Compound	Case	Functional	Remark	Result
a free-standing (001) film of 3 cation layers cut from polar orthorhombic (Pca21) ZrO2	polar axis c, with 2 H2O taken up on each face and 1 × (H⁺ taken off on the positive face and H⁺ added on the negative face) per 27 Å² cell	LDA on r²SCAN+rVV10 geometries	not checked against measurements; rough, as the bare film leaves this phase	reaction energy per cell of the bare film taking up H2O (negative when exothermic) -7.606 eV
a free-standing (001) film of 6 cation layers cut from polar orthorhombic (Pca21) HfO2	polar axis c, with 3 H2O taken up on each face and 1 × (H⁺ taken off on the positive face and H⁺ added on the negative face) per 26 Å² cell	one-shot HSE06 on r²SCAN+rVV10 orbitals and geometries	not checked against measurements; rough, as the bare film leaves this phase	reaction energy per cell of the bare film taking up H2O (negative when exothermic) -5.730 eV
freestanding Hf0.5Zr0.5O2 membrane with (011) faces and 8 cation layers, derived from the polar oIII polymorph (Pca2_1)	P ∥ c, alternating Hf/Zr planes, 3 HF(ads)/37 Å² on each face	r²SCAN+rVV10	not checked against measurements; includes the effect of the field from its faces' net charge; rough, as the bare film leaves this phase	ΔE_ads per HF vs. the bare slab (exothermic if negative) -1.839 eV